r2SCAN+rVV10 run on short-circuited Pt/o-Hf0.5Zr0.5O2/Pt heterostructure (polar Pca2_1 phase, all layers (111)-oriented), 6 cation planes thick, ordered alloy, fcc Pt strained to fit the film, abrupt single-domain model, polarization counted from cubic fluorite, with Ta in place of all the outermost cations and 1/2 O added for each outermost cation at its top interface, polarized away from the top interface, at the interface that the polarization points toward (remark: not checked against measurements; an electrode reconstructed) finished: number of contacts per unit area between film O and electrode Pt atoms = 6.6 per nm², shortest contact distance between film O and electrode Pt atoms = 2.07 Å, mean separation of film O and electrode Pt atoms in contact across the interface = 2.18 Å, number of contacts per unit area between film Hf and electrode Pt atoms = 15.5 per nm², shortest contact distance between film Hf and electrode Pt atoms = 2.83 Å, mean separation of film Hf and electrode Pt atoms in contact across the interface = 3.33 Å
CCSD(T)//ωB97X-D3(BJ) run on homogeneous gas reaction in which Rh(CH2CHCH2)(CO)2 and SiCl(CH3)3 swap ligands to yield RhCl(CO)2 and Si(CH2CHCH2)(CH3)3 (remark: not checked against measurements) finished: ΔHr(T = 298 K) = 144.5 kJ/mol
RPBE on rescaled r2SCAN geometries run on titanium monosilicide (Pnma, no. 62), He trapped at a vacancy of Ti, helium with 7 Si and 6 Ti in its coordination shell (remark: not checked against measurements) finished: Eb of interstitial He to the vacancy (no ZPE, Eb > 0 for attraction) = 2.79 eV, Eb(He–vacancy) for interstitial He (positive = bound, incl. r²SCAN ZPE) = 2.79 eV
DFT-HSE06 run on HfZrO4 (Pc), N on O's site next to W on Hf's site, polar orthorhombic phase, Hf and Zr in alternate (001) planes, charge -1, spin 1, on the O site with 2 Hf and 2 Zr at a mean 2.19 Å, about C1 symmetry, nucleus: Zr with 6 O at 2.07 to 2.27 Å and 1 N at 2.09 Å, 3.4 Å from the atom with the most spin finished: N↑ − N↓ in the atom's Voronoi cell = 0.012 electrons, Ns↑ − Ns↓ in the atom's PAW sphere = 0.003 electrons, d-orbital spin population in the atom's PAW sphere = 0.009 electrons
PBEsol on r2SCAN geometries run on substitutional In on the Hf site in amorphous Hf41Si11N48, site average (remark: not checked against measurements; a learned potential made the glass; other atoms move most in some hops; some hops end in hardly any well; sites were chosen for an easy hop of the host's atom) finished: barrier to jump into a neighbouring Hf vacancy = 0.39 eV
ωB97M-V/SMD//B3LYP-D4 run on first intermediate (INT1) of the HF2⁻-induced Si-Si bond cleavage in SiF3-SiH2F (silicon cluster model) in water, 3 further explicit waters, etchant at 1 mol/L, associative path; at this point: adduct finished: Wiberg bond order between the central Si and the leaving Si = 0.86, charge of the central Si in Knizia's intrinsic atomic orbital scheme = 1.64 e, IAO partial charge of the leaving silicon atom = 0.78 e, Si-O WBO (newly formed bond) = 0.69
DFT-r2SCAN run on carborundum (F-43m, no. 216), Sc on Si's site at the C core of the 90° Shockley partial, Burgers vector 1/6⟨112⟩, line along ⟨110⟩, glide plane (111), core structure: glide set, with the double-period reconstruction, one defect per 12.3 Å of line finished: shortest interatomic distance to Sc at the core in charge state 0 = 2.04 Å, q_Löwdin(Sc) at the dislocation core, defect charge q = 0 = 1.04 e, Hirshfeld moment on the Sc atom at the dislocation core (q = 0) = 0.06 μB, core-centre distance of the minimum-energy site, charge 0 = 0.6 Å, percentage excess in Voronoi volume, in the pristine core, at its preferred site in charge state 0 = 5.1 %
DFT-r2SCAN run on amorphous In-Ga-Zn oxide (In:Ga:Zn = 3:1:2), Ga atom (neighbours O at 1.94, 1.95, 1.99 and 2.01 Å; H at 1.65 Å; nearest metal Ga at 2.97 Å; 1.65 Å from the defect) at an O vacancy holding one H (charge 0; as H on metal; the missing O was bonded to 2 In and 1 Ga; nearest metals Ga at 1.8 Å, In at 2.4 Å, In at 2.5 Å, Ga at 3.1 Å and Zn at 3.2 Å) (remark: a learned potential made the glass; it may ionize in a larger cell; this form is never the stable one in HSE06) finished: Ns↑ − Ns↓ in the atom's PAW sphere = 0.012 electrons, p-projected spin density integrated over the atomic PAW sphere = 0.020 electrons, d-orbital spin population in the atom's PAW sphere = 0.005 electrons
DFT-HSE06 run on Al4Sb3As (P-43m, no. 215), Li-for-Al substitution (LiAl), ordered structure, atoms exchanged with the bulk elements (remark: not converged with the cell's size; not checked against measurements) finished: defect formation energy at the valence band maximum (q = 0) = 1.79 eV
DFT-r2SCAN run on In-Ga-Zn oxide (amorphous, 1:1:2 metal atomic ratio), O atom (bonded to 1 Ga and 2 Zn; to 1 Ga and 3 Zn without the defect; 1.65 Å from the defect) at interstitial H (charge +1; as a hydroxyl; nearest metals Zn at 2.4 Å, Zn at 2.6 Å, Zn at 2.8 Å, Ga at 2.9 Å and In at 3.0 Å) (remark: such values missed their lab check; a learned potential made the glass; includes a lasting rearrangement of the glass; the sign means little, as η is near 1) finished: oxygen-17 quadrupolar coupling C_Q = 2.92 MHz, electric field gradient asymmetry parameter = 0.99
r2SCAN with a full core hole run on amorphous indium gallium oxide with an atomic In:Ga ratio of 1:1, O atom (neighbours Ga at 2.00 Å (which has 5 O), In at 2.09 Å (5 O), In at 2.13 Å (6 O)), defect-free, melt-quenched sample 7, broadened by 1 eV, energy scale aligned to the experimental peak of ZnO (remark: such values missed their lab check; a learned potential made the glass) finished: onset energy of the oxygen K-edge NEXAFS spectrum at the 0.25 Mb level = 531.63 eV, O K-edge absorption centroid position in the 528–548 eV window = 538.43 eV, position of the 1st of 2 absorption peaks at the O K edge = 534.9 eV, O K-edge photoabsorption peak location (no. 2 of 2) = 538.1 eV
CCSD(T)//ωB97X-D3(BJ) run on gas-phase dissociation ZnMe2(NCMe) → ZnMe2 + MeCN, NCMe: acetonitrile (remark: not checked against measurements) finished: D_0 = 0.22 eV
r2SCAN+rVV10 run on OH adsorbed on AlN(10-10), with one NH2 on each top Al and one H on each top N, coverage 1.08 per nm², intact finished: Bader net charge on the adsorbed molecule or its fragments = -0.77 e, vacuum-level change caused by the adsorbate = 0.04 eV, absolute Hirshfeld spin moment of the adsorbate = 0.00 μB
DFT-r2SCAN run on H-doped In2O3 (Ia-3, 4.8×10²⁰ cm⁻³, 1.04% of O sites substituted), periodic charge-neutral doping, pristine r2SCAN lattice constants, SOC not included (remark: not checked against measurements) finished: dopant scattering strength for electrons 0.99 eV from the band edge at scattering vector 0.54 Å⁻¹, as rms matrix element times cell volume = 160 eV Å³
rev-vdW-DF2 run on reaction 2 Pt(s) + SiH4(g) → Pt2Si(s) + 2 H2(g) (remark: not checked against measurements) finished: reaction energy without zero-point or thermal corrections = -2.24 eV, free energy of reaction, ΔGr, at 200 °C and a partial pressure of 1 bar for each gas = -2.74 eV, free energy of reaction, ΔGr, at 300 °C and a partial pressure of 1 bar for each gas = -2.83 eV, free energy of reaction, ΔGr, at 400 °C and a partial pressure of 1 bar for each gas = -2.93 eV
r2SCAN+rVV10//rev-vdW-DF2 run on dissociation of surface-bound cyclo[C(CHCH2)CHCHCHCH] into cyclo[C(CHCH)CHCHCHCH]* and H* on Ni2Al3(10-11) terminated by Al (remark: the same calculation in rev-vdW-DF2 missed its lab check) finished: activation barrier relative to the adsorbed reactant = 1.85 eV
ωB97X-D3(BJ) run on gaseous La(iPr-fmd)3⁺, doublet, cation of: tris(N,N'-diisopropylformamidinato)lanthanum finished: Hirshfeld charge of the lanthanum atom = 0.74 e, least positive Hirshfeld charge on one N,N'-diisopropylformamidinato ligand = -0.13 e, most positive Hirshfeld charge on one N,N'-diisopropylformamidinato ligand = 0.51 e, Hirshfeld Nα − Nβ for the La atom = 0.01, lowest Hirshfeld spin population on one N,N'-diisopropylformamidinato ligand = 0.00, highest Hirshfeld spin population on one N,N'-diisopropylformamidinato ligand = 0.99
rev-vdW-DF2 run on adsorbate-free Co(0001) surface, ordered monolayer of the thiol C6H5F9S (R-SH → RS* + ½ H2, R = 1H,1H,2H,2H-perfluorohexyl), 2.72 × 10¹⁴ molecules/cm², 1 per cell (remark: not checked against measurements) finished: energy of reaction per attached molecule starting from the unfunctionalised substrate and the gas (negative if downhill) = -2.07 eV, monolayer formation energy per unit area from the uncoated surface and the gas (negative if favourable) = -5.6 eV/nm², bare-substrate work function = 5.23 eV
r2SCAN+rVV10 run on Ge(100)-(2×1), with one Br on each dimer atom, etch step (*Ge)GeBr3 + HBr(g) → *GeH + GeBr4(g) (HBr breaking the last Ge-Ge back bond; once the site has reacted with 2 HBr), 1.28 nm² cell (remark: this method missed its lab check on barriers; a barrierless path may exist; a higher saddle may lie on the way; includes the strain of a crowded layer; the saddle covers only a later part of the step) finished: E_act (adsorbed reactants → TS) = 0.63 eV, ΔETS vs. isolated reactants = 0.44 eV, max(E_later − E_earlier) over all pairs of states on the reaction pathway, desorption included = 0.63 eV
HSE06 ΔSCF on r2SCAN geometries run on In-Ga-Zn oxide (amorphous, 5:1:6 metal atomic ratio), Zn atom (neighbours O at 1.94, 1.99, 2.01 and 2.05 Å; nearest metal Zn at 2.72 Å), no defects, quench #6 (remark: not checked against measurements; a learned potential made the glass) finished: Zn 2p BE shift vs. mean Zn BE of the defect-free film = 0.10 eV
DFT-HSE06 run on dizinc stannate (P4_122, no. 91), Ni-for-Zn substitution (NiZn), site 4a, first coordination shell 6 × O, average site–O distance 2.13 Å (remark: a further charge may be stable; this method missed its lab check) finished: maximum stable charge state = 2 e, minimum stable charge state = 0.00 e
PBEsol on r2SCAN geometries run on WN (Pm-3m), Ga on N's site, rich limits set by the pure elements or spontaneous vacancies, ignoring other compounds (remark: not checked against measurements) finished: dissolution energy of Ga from bulk Ga (W-rich) = 2.50 eV, dissolution energy of Ga from bulk Ga (N-rich) = 3.59 eV
rev-vdW-DF2 run on reaction Si2H6* → 2 SiH3* on Co/Si-terminated CoSi(100) precovered with 3.2 Me-amd per nm², 1.56 nm² cell, Me-amd: N,N'-dimethylacetamidinate (remark: the layer has a lower arrangement that the search missed; the saddle has no imaginary mode on a rigid slab) finished: transition-state Si–Si bond length for the bond being broken = 3.37 Å, net charge on the adsorbate at the saddle point (Bader partitioning) = -0.18 e, ZPE(TS) − ZPE(reactant state) = -0.01 eV
DFT (LDA) run on wurtzite GaN alloyed with Sr and Ge at 16.7% and 16.7% of the cation sites, respectively, zero pressure, single Ga32Sr8Ge8N48 SQS realization, lowest switching path found with all atoms free to move independently, 48 f.u. (remark: not checked against measurements) finished: transition-state energy for polarization switching, relative to the initial polar state = 73.3 meV per formula unit